Computed values

compound	symmetry	system	functional	remark	result
Zr5Mg4(100) surface	I4/mmm	14.1 Å slab	DFT-HSE06	-	theoretical band gap 0.0 eV
Ca2ZrO4	Pbam	-	DFT-PBEsol	-	theoretical widest gap near the Fermi level 3.814 eV; theoretical gap between filled and empty levels 3.814 eV
Ni5GeS2	I4/mmm	-	rVV10	-	bulk modulus 65 GPa
Hg2K2AsSb	P3m1	As_Sb^0, vs. pure elements, 24 atoms/cell	PET-OMAD-S (machine-learned potential)	-	formation energy 0.0 eV
PdMnO4	P-1	-	DFT-PBEsol	-	largest spin moment on one atom 2.258 μB
Hf4O	-	(010) film, about 14 Å thick, with Sn for the outermost Hf	DFT-PBEsol	-	mean distance to the nearest neighbour 2.261 Å; height between the outermost atoms 13.56 Å; distance from a replaced site to the nearest atom of the rest of the film 2.465 Å
Rh3La2Ge	R-3m	-	r2SCAN+D3(BJ)	-	density of states within about 0.4 eV of the Fermi level 0.490 states/eV per atom
RhNbTaTi(110) surface	F-43m	8.9 Å slab	DFT-PBEsol	-	work function 4.5 eV
Y2InN	Cmcm	(001) surface, 4.8 Å film	DFT-HSE06	-	work function 2.9 eV
ZnMgO2	Pmc2_1	-	DFT-r2SCAN	-	lattice constant a 3.263 Å; lattice constant b 5.615 Å; lattice constant c 5.161 Å
AlB2P2As	C2	Sb_P (next to 2 Al and 2 B), site fraction 1/12	DFT (LDA)	doubtful: it includes the strain energy of another functional's geometry	substitution energy 1.5 eV
RhCaN	P4_2/mmc	Al_Rh, site fraction 1/8	DFT-PBEsol	-	density of states within about 0.4 eV of the Fermi level 0.435 states/eV per atom